Computed values

Within SCAN, a Rb substitutional on K (next to 2 K and 7 Sb) in monoclinic K1 Sb1 (space group P2₁/c) (1 out of 16) (remark: doubtful: it includes the strain energy of another functional's geometry) is found to have a substitution energy E_sub of 0.04 eV.
Neutral Al on the Zr site in trigonal Al3 Ir1 Ni1 Rh1 Zr3 (space group P3) (27 atoms per supercell, pure elements as reference) was studied in DFT-LDA (remark: doubtful: it includes the strain energy of another functional's geometry), where its E_f equals 1.18 eV.
Within PET-MAD-S 1.6 (machine-learned potential), monoclinic Cu3 Pd1 Sr4 (space group Pm) is found to have a V/N of 31.8 Å^3/atom.
A neutral vacant H site (site 3 of 3) in orthorhombic Ba1 H4 O3 (space group Pmc2₁) (32 atoms per supercell, pure elements as reference) was studied in r2SCAN meta-GGA, where its E_f equals 2.97 eV.
The (1 0 0) surface plane of orthorhombic Mg2 S1 Se1 (space group Pmmn) (slab thickness = 7.5 Å) was studied in HSE06@PBE, where its ionization energy equals 5.83 eV.
A Pb substitutional on Al (site 1 of 3) in tetragonal Ag4 Al3 (space group I4mm) (1 out of 15) was studied in HSE06 hybrid DFT (remark: doubtful), where its substitution energy E_sub equals 0.86 eV.
A neutral vacant Zn site in cubic Ni4 U1 Zn1 (space group F4̄3m) (24-atom supercell) was studied in r2SCAN meta-GGA, where its electronic density of states near the Fermi level (within about 0.4 eV) equals 1.234 states/eV per atom.
Within r2SCAN meta-GGA, the (110) surface of MgSiO3 post-perovskite (space group Cmcm) (7.7 Å film) is found to have an ionization energy of 6.24 eV.
Within r²SCAN+SOC, the (1 0 0) surface plane of tetragonal B2 C1 Ir2 La1 (space group I4/mmm) (slab thickness = 7.7 Å) is found to have an electronic density of states near the Fermi level (within about 0.2 eV) of 0.395 states/eV per atom.
BaSrRu2O6 (space group Imm2) was studied in DFT-LDA (remark: doubtful: it includes the strain energy of another functional's geometry), where its E_form equals -2.12 eV atom⁻¹.
Within HSE06 hybrid DFT, the (1 1 0) surface plane of monoclinic Cr1 F8 Sc2 (space group C2/m) (slab thickness = 10.2 Å) is found to have an E_surf of 0.59 J m⁻².
A Pb substitutional on Al in rhombohedral Al2 Ca1 Pt7 Sr2 (space group R3̄m) (with 25% lead) was studied in revTPSS, where its electronic density of states near the Fermi level (within about 0.4 eV) equals 0.408 states/eV per atom.
Within DFT-LDA, the (1 0 0) surface plane of orthorhombic F3 H1 Mg1 Rb2 (space group Immm) (slab thickness = 8.1 Å) is found to have a calculated minimum direct energy gap of 3.724 eV.
Neutral Mg on the Co site (site 3 of 4) in trigonal Co8 Hf1 Mg3 (space group P3m1) (36-atom supercell) was studied in r2SCAN meta-GGA, where its mean radial shift ⟨Δr⟩ of the defect's first neighbours (negative if inward) equals 0.063 angstrom and its maximum atomic displacement in the host lattice equals 0.120 angstrom.
TiNbMo4 (space group Cmmm) was studied in r²SCAN+SOC, where its electronic density of states near the Fermi level (within about 0.2 eV) equals 0.564 states/eV per atom.
Within HISS, the (110) surface of La2NSeF (space group C2/m) (3.8 Å film) (remark: doubtful: it includes the strain energy of another functional's geometry) is found to have an E_surf of 0.86 J m⁻².
Within r²SCAN+D3(BJ), a Pd substitutional on Nb in 2H-niobium(IV) selenide (1 out of 8) (remark: doubtful: the cells may differ in a second way, such as a distortion that only some of them made, so their differences needn't come from the stated change) is found to have an electronic density of states near the Fermi level (within about 0.4 eV) of 0.458 states/eV per atom.
In8GaBi2 (space group Immm) was studied in HSE06 hybrid DFT, where its electronic density of states near the Fermi level (within about 0.4 eV) equals 0.393 states/eV per atom.
Ge substituting for Si in Zr5Si3N (space group P63/mcm) (1 in 12) was studied in r²SCAN+SOC, where its electronic density of states near the Fermi level (within about 0.4 eV) equals 0.412 states/eV per atom.
Within PET-OMat-S (machine-learned potential), rhombohedral Fe3 Mn1 Ni1 (space group R3m) is found to have a lowest zone-center optical phonon frequency (negative if imaginary) of 90.40 1/cm.
Within HISS, the (001) surface of IrPdSi2 (space group P21/m) (12.1 Å film) is found to have a calculated band gap E_g of 0.00 eV.
Within HSE06 hybrid DFT, tetragonal Ga1 In3 Pd18 Ta2 (space group I4/mmm) (remark: doubtful: it includes the strain energy of another functional's geometry) is found to have a TaPd₉Ga₂–TaPd₉In₂ mixing energy (I4/mmm endmembers as reference) of 5.483 meV/atom.
Within r2SCAN meta-GGA, In3AlP2As2 (space group C2) is found to have a calculated largest eigenvalue gap in the neighborhood of the Fermi level of 1.149 eV and a calculated highest occupied to lowest unoccupied eigenvalue gap of 1.149 eV.
Within r2SCAN meta-GGA, a Ca substitutional on La (next to 6 La and 6 Sc) in rhombohedral La2 Sc1 (space group R32) (1 out of 16) is found to have an electronic density of states near the Fermi level (within about 0.4 eV) of 1.511 states/eV per atom.
Within vdW-DF-cx, a Pt substitutional on Ti in 1T-titanium(IV) telluride (1 out of 9) (remark: doubtful: it includes the strain energy of another functional's geometry) is found to have a substitution energy E_sub of 1.99 eV.
Within r2SCAN meta-GGA, monoclinic As4 Cs1 K1 Na10 (space group C2/m) is found to have an E_form of -0.50 eV atom⁻¹.
Neutral interstitial C in tetragonal Ca2 Ga3 Hf1 Pt4 (space group P4̄m2) (30-atom supercell) was studied in optB88-vdW, where its electronic density of states near the Fermi level (within about 0.4 eV) equals 0.405 states/eV per atom.
A sheet of Ag2HfCl6 (space group P-31m) (4 layers) was studied in HSE06+D3 (remark: doubtful: the cell may not be fully relaxed), where its E_vac − E_CBM equals 3.90 eV.
Within GGA-PBEsol, a neutral vacant Ta site (14-fold site) in monoclinic Si4 Ta3 Zr2 (space group P2₁/c) (36-atom supercell) is found to have an electronic density of states near the Fermi level (within about 0.4 eV) of 0.359 states/eV per atom.
Within r2SCAN meta-GGA, the (0 1 0) surface plane of orthorhombic Ag2 Al4 Cu1 (space group Imm2) (slab thickness = 9.6 Å) is found to have a calculated band gap E_g of 0.00 eV.
Within HSE06 hybrid DFT, the (112̄0) surface plane of trigonal Ag1 Al3 Ti2 (space group P3m1) (slab thickness = 7.3 Å) is found to have an electronic density of states near the Fermi level (within about 0.2 eV) of 0.486 states/eV per atom.
The (101̄0) surface plane of hexagonal Ru1 Sb2 Y6 (space group P6̄2m) (slab thickness = 7.0 Å) was studied in r2SCAN meta-GGA, where its average nearest-neighbor distance ⟨d_NN⟩ equals 2.956 angstrom, its vertical distance between the film's topmost and bottommost nuclei equals 5.343 angstrom and its shortest nearest-neighbor distance equals 2.845 angstrom.